DFT results

| crystal | case | functional | remark | ⁷¹Ga QCC (C_Q) [MHz] | EFG tensor asymmetry |
|---|---|---|---|---|---|
| non-crystalline InGaZnO4 formed by cooling at 3 kelvin per picosecond | Ga atom (bonded to 4 O; 3.85 Å from the defect) at an O vacancy (charge +2; the missing O was bonded to 1 In, 1 Ga and 2 Zn; nearest metals Zn at 2.1 Å, Zn at 2.3 Å, In at 2.5 Å, Zn at 3.0 Å and Ga at 3.1 Å) | DFT-r2SCAN | such values missed their lab check; a learned potential made the glass; includes a lasting rearrangement of the glass | 7.4 | 0.17 |